DFT results

crystal & system & theory & remark & E_B(O 1s, with defect) − E_B(O 1s, same atom without defect) [eV] \\
\hline
amorphous HfO2 on amorphous InGaZnO4 & O atom (bonded to 1 Ga at 1.85 Å, 1 Zn at 1.96 Å and 1 In at 2.15 Å; 2.6 Å from the defect's centre; 5.2 Å into the amorphous InGaZnO4 from the interface) at an O vacancy (charge 0; 6.3 Å into the amorphous InGaZnO4 from the interface) in a stack & HSE06 ΔSCF & atoms' shifts narrowly missed their lab check; one small model of the interface; includes a wider rearrangement of the stack & -0.22 \\